compound	case	theory	remark	lowest-formation-energy charge state with the Fermi level at the valence band edge of 4H-SiC [e]	stable defect charge in the n-type limit (E_F = E_CBM) of 4H-SiC [e]
O on C's site near the interface of nitrided SiO2 on the polar faces of 4H-SiC	3.3 Å from interface 1 into the 4H-SiC, Si-face (0001) 4H-SiC in contact with nitrided SiO2	r²SCAN	one site in one model; shallow levels aren't counted	2	0.00